[RPBE//rev-vdW-DF2] the reaction CCHCHCHC* → CCHCCHC* + H* on Co(0001): activation barrier from the adsorbed reactant = 1.53 eV
[rev-vdW-DF2] HBr* → Br* + H* on Mo(110) (remark: this method missed its lab check; the saddle is mainly another motion than the bond's breaking): activation barrier from the adsorbed reactant = 0.08 eV, energy of the transition state relative to the gas-phase reactant = -0.44 eV
[rev-vdW-DF2] reaction Al(Me-amd)(CH3)2* → Al(Me-amd)(CH3)* + CH3* on Ru(0001), Me-amd: N,N'-dimethylacetamidinate (remark: this method missed its lab check; a bond is so stretched that an adsorbate may be little more than its pieces): activation barrier from the adsorbed reactant = 0.10 eV
[rev-vdW-DF2] surface reaction Rh(CO)3_ads → Rh(CO)2_ads + CO_ads over Rh(111) (remark: this method missed its lab check): activation barrier from the adsorbed reactant = 0.25 eV
[optB88-vdW//rev-vdW-DF2] surface reaction NH3* → NH2* + H* on the (111) face of iridium at an initial methylcyclopentadienyl (MeCp) coverage of 1.9 nm⁻², 1.61 nm² surface supercell (remark: the same calculation in rev-vdW-DF2 missed its lab check on clean surfaces' barriers): activation barrier from the adsorbed reactant = 1.02 eV, reverse activation barrier from the separately adsorbed products = 0.82 eV
[rev-vdW-DF2] surface reaction CH2N(C)CH2(a) → CH2NC(a) + CH2(a) over Ni-terminated Ni2Si(100) (δ phase, axes b < a < c) (remark: this method missed its lab check): activation barrier from the adsorbed reactant = 1.16 eV
[rev-vdW-DF2] the reaction Al(C2H5)* → Al* + C2H5* on Al-terminated γ-TiAl(110) (remark: this method missed its lab check): activation barrier from the adsorbed reactant = 1.17 eV
[rev-vdW-DF2] Al(CH3)Cl2(a) → AlCl2(a) + CH3(a), RhAl(110), Al/Rh termination (remark: this method missed its lab check): activation barrier from the adsorbed reactant = 0.26 eV, energy of the transition state relative to the gas-phase reactant = -1.56 eV
[optB88-vdW//rev-vdW-DF2] the reaction Al(CH3CH(CH2)CH3)(Me-amd)* → Al(Me-amd)* + CH3CH(CH2)CH3* on Al/Ni-terminated NiAl(110), Me-amd: N,N'-dimethylacetamidinate (remark: the same calculation in rev-vdW-DF2 missed its lab check): activation barrier from the adsorbed reactant = 0.92 eV
[optB88-vdW//rev-vdW-DF2] dissociation of adsorbed CH3CH into adsorbed CH2CH and an adsorbed H atom on Si-terminated IrSi(011) (axes b < a < c) (remark: the same calculation in rev-vdW-DF2 missed its lab check): activation barrier from the adsorbed reactant = 1.02 eV
[r2SCAN+rVV10//rev-vdW-DF2] CH3C(CH2)NCCH* dissociation to CH3C(CH)NCCH* + H* on the CoSi(100) surface exposing both Co and Si (remark: the same calculation in rev-vdW-DF2 missed its lab check; the slab's lower magnetic state isn't used): activation barrier from the adsorbed reactant = 0.62 eV
[rev-vdW-DF2] the reaction SiH3Br* → SiH2Br* + H* on Si-terminated tetragonal MoSi2(112) (remark: this method missed its lab check): activation barrier from the adsorbed reactant = 0.42 eV, energy of the transition state relative to the gas-phase reactant = 0.02 eV
[rev-vdW-DF2] reaction SiN* → N* + Si* on Ru/Si-terminated CsCl-type RuSi(110) (remark: this method missed its lab check; the saddle has no imaginary mode on a rigid slab): activation barrier from the adsorbed reactant = 1.21 eV
[RPBE//rev-vdW-DF2] reaction Ru(acac)(CO)2* → Ru(CO)2* + acac* on Al-terminated RuAl(100), acac: acetylacetonate (remark: an earlier saddle may be higher): activation barrier from the adsorbed reactant = 0.02 eV
[rev-vdW-DF2] reaction AlCpI* → Al(Cp)* + I* on Al-terminated Al3Ta(110) (remark: this method missed its lab check): activation barrier from the adsorbed reactant = 0.27 eV
[RPBE//rev-vdW-DF2] SiClN(CH3)2(ads) → N(CH3)2(ads) + SiCl(ads) on RhSi(011) with Si termination, MnP structure type, axes b < a < c: activation barrier from the adsorbed reactant = 0.39 eV
[rev-vdW-DF2] the reaction SiHBr* → SiH* + Br* on Si-terminated C54-TiSi2(111) (remark: this method missed its lab check): activation barrier from the adsorbed reactant = 0.50 eV
[rev-vdW-DF2] surface reaction CHC(CH)OH_ads → CHCOH_ads + CH_ads over Ni(111) (remark: this method missed its lab check; the barrier may be too low, as DFT didn't follow the whole path): activation barrier from the adsorbed reactant = 0.75 eV
[optB88-vdW//rev-vdW-DF2] decomposition of surface-bound HN(CH3)2 to surface-bound CH3NHCH2 and hydrogen adatom on Cu(111) (remark: the same calculation in rev-vdW-DF2 missed its lab check): activation barrier from the adsorbed reactant = 1.36 eV, energy of the transition state relative to the gas-phase reactant = 0.43 eV
[RPBE//rev-vdW-DF2] surface reaction Mo(NH)(OH)(ads) → Mo(NH)(ads) + OH(ads) on Mo/N-terminated β-Mo2N(001) (remark: the program warned about an electronic state): activation barrier from the adsorbed reactant = 1.52 eV
[r2SCAN+rVV10//rev-vdW-DF2] dissociation of adsorbed AlHI into AlH* and I* on Al-terminated Al3Ti(110) (remark: the same calculation in rev-vdW-DF2 missed its lab check; the top lies below the separated reactants or products): activation barrier from the adsorbed reactant = 0.16 eV
[optB88-vdW//rev-vdW-DF2] reaction CH4* → CH3* + H* on Al-terminated θ-CuAl2(001) precovered with 4.1 CH3 per nm², 1.46 nm² surface supercell (remark: the same calculation in rev-vdW-DF2 missed its lab check on clean surfaces' barriers; the surface itself rearranges): activation barrier from the adsorbed reactant = 1.58 eV, reverse activation barrier from the separately adsorbed products = 1.44 eV, energy of the transition state relative to the gas-phase reactant = 1.32 eV, energy of the transition state less that on the clean surface, both relative to the gas = -0.01 eV
[r2SCAN+rVV10//rev-vdW-DF2] the reaction Al(CH3)ClI* → Al(CH3)Cl* + I* on Al/Sc-terminated Al3Sc(111) (remark: the same calculation in rev-vdW-DF2 missed its lab check): activation barrier from the adsorbed reactant = 0.09 eV, energy of the transition state relative to the gas-phase reactant = -2.06 eV
[rev-vdW-DF2] the reaction P2* → 2 P* on Si-terminated tetragonal WSi2(112) (remark: this method missed its lab check; the surface itself rearranges): activation barrier from the adsorbed reactant = 0.34 eV